Simulation summary

With r2SCAN with spin-orbit coupling, by independent particles and with the shift to HSE06's gap, at 589 nm, we obtain for Lu₂TeS₂ in Immm, orthorhombic (gap: HSE06, wavelength: 589, thickness: 500) a n(589 nm) with SOC (for ħω < direct E_g) of 2.81 and a refractive-index anisotropy Δn at 589 nm (when below the direct energy gap, including spin-orbit effects) of 0.429.